Computed values

Formula & Symmetry & Theory & Electron effective mass [m_e] \\
\hline
CdPbHg2Zn2S6 & P1 & PBEsol & 0.57 \\